Simulation summary

r2SCAN predicts that Be4MnV (#216) has a shear modulus G of 165 GPa and an elastic modulus (E) of 340 GPa.

r2SCAN gives Li3N2Zr (#164) a calculated energy band gap of 0.00 eV.

r2SCAN gives Rb2NiP2 (Imma) a ΔHf of -0.47 eV atom⁻¹.

HSE06 gives BiO3Tl3 (#157) a calculated energy band gap of 2.45 eV.

r2SCAN+U predicts that ilmenite-type MnGeO3 (R-3) has a ρ_calc of 5.57 g/cc and an energy relative to the most stable decomposition products of -13 meV per atom. When MnGeO3 (orthopyroxene (enstatite type), Pbca) is measured, the density is 4.777 g/cm³ (X-ray lattice constants).

DD-RSH-CAM with spin-orbit coupling predicts that Rb2LiYP2 (P-4m2) has a calculated energy band gap of 2.99 eV.

r2SCAN+U predicts that bismuth ferrite (BiFeO3) (#54) has a ρ_calc of 7.25 g/cc and an energy relative to the most stable decomposition products of 14 meV per atom. When BiFeO3 (rhombohedral R3c) is measured, the density is 8.33 g/cm³ (powder, X-ray density, XRD Rietveld).

r2SCANh gives TiVF8 (P4/mmm) a calculated Eg (direct) of 2.92 eV and a ρ_calc of 3.40 g/cc.

r2SCAN predicts that Cr3InS6 (#146) has a largest site-resolved magnetic moment of 2.82 μB, a magnetization of 0.57 T and an energy by which FM order is favored over the best competing order of 20 meV per magnetic atom.

r2SCAN+D4 gives Cl6O4S5 (#5) a ρ_calc of 2.17 g/cc and an energy relative to the most stable decomposition products of 175 meV per atom.

PBE gives Mn2OsPdSb2 (#115) a cell volume per atom of 19.4 Å3/atom.

r2SCAN+rVV10 gives monoclinic rubidium molybdate a bulk elastic modulus of 30 GPa.

r2SCAN predicts that CoGeTh (#62) has a ρ_calc of 10.49 g/cc, an energy relative to the most stable decomposition products of 51 meV per atom, a cohesive energy (E_coh) of 5.40 eV atom⁻¹ and a density of states at the Fermi level of 0.16 per eV per atom.

optB86b-vdW predicts that Cl8Ga2Ra (#82) has a ρ_calc of 3.29 g/cc and an energy relative to the most stable decomposition products of 10 meV per atom.

r2SCAN+U+rVV10 predicts that AuCs2F8Mn (#12) has a total magnetic moment per atom of 0.00 Bohr magnetons per atom.

r2SCAN+U predicts that CrMnO6Y2 (#14) has a ΔHf of -3.13 eV atom⁻¹.

r2SCAN gives YIr2Si2 (P4/nmm) a ΔHf of -1.15 eV atom⁻¹.

r2SCAN predicts that testibiopalladite (PdSbTe) (substrate: InSb(001)) has an ε_misfit on InSb(001) (best simple lattice match) of 0.8 % and a minimum coincidence cell area A_min on InSb(001) for misfit up to 2% of 43 Å².

r2SCAN+U gives MoP2O7 (C2) (element: Li) a mean binding energy of lithium atoms occupying interstitial voids of 3.67 eV atom⁻¹, a mean lithium intercalation potential of 3.67 V, a ΔV/V0 on Li insertion of 3.1 %, a number of Li atoms inserted per formula unit of 1 and an energy above the convex hull of competing phases when fully loaded with lithium of 9 meV per atom.

PBE gives AgAlS4Si (#82) a ρ_calc of 3.05 g/cc, an energy relative to the most stable decomposition products of 19 meV per atom and a cohesive energy (E_coh) of 3.96 eV atom⁻¹.

PBE gives Li7Mn5As6 (C222) a calculated energy band gap of 0.00 eV.

r2SCAN predicts that TlSb2O6 (P-31m) has a ΔHf of -1.38 eV atom⁻¹.

r2SCAN+rVV10 gives RbPbBr3 (Pnma) an energy relative to the most stable decomposition products of 2 meV per atom.

PBE0 predicts that Ba3F8Sr (#139) has a cell volume per atom of 19.0 Å3/atom.